SevenNet-l3i5 (machine-learned potential) predicts that RuCuAl4 (I422, No. 97) (+1% uniaxial strain along [110], other dimensions held) has a strain-induced change in total energy of 0.771 meV per atom and a longitudinal stress in uniaxial tension (+) or compression (−) of 1.581 GPa.